Calculated properties

Si(100)-(2×1), with one OH and one H on each dimer, and every OH on the same side of the row, reaction O-H* + InMe3 → O-InMe2* + CH4 (first ligand exchange), 1.18 nm² cell by r2SCAN+rVV10 (remark: its k-points omit Γ, so the gap may be too wide) -> highest occupied level of the slab (before the step, relative to vacuum) -4.94 eV, lowest unoccupied level of the slab (before the step, relative to vacuum) -3.39 eV, highest occupied level of the slab (after the step, with any gaseous product gone, relative to vacuum) -4.66 eV
OH-terminated α-quartz SiO2(0001) (geminal silanols, 9.7 OH/nm²), etch step (*O)2SiCl2 + Cl2(g) → (*O)SiCl3 + *OCl (Cl2 breaking the Si-O back bond), 1.44 nm² cell by r2SCAN+rVV10 -> highest occupied level of the slab (before the step, relative to vacuum) -8.15 eV, lowest unoccupied level of the slab (before the step, relative to vacuum) -1.89 eV, change in the cell's outward dipole (with the products adsorbed, from the surface before the step) -0.01 e Å